Formula & Symmetry & Functional & Result \\
\hline
tetragonal LaAgIn5 & P4/mmm, tetragonal & SevenNet-l3i5 (machine-learned potential) & lowest Γ-point phonon frequency excluding acoustic modes (imaginary reported as negative) 29.11 1/cm \\
trigonal AlIn5As6 & P-31m, trigonal & PBEsol+D3(BJ) & density of states within about 0.4 eV of the Fermi energy 0.392 states/eV per atom; ΔH_mix relative to AlAs (P63/mmc) and InAs (P63/mmc) 21.81 meV atom⁻¹ \\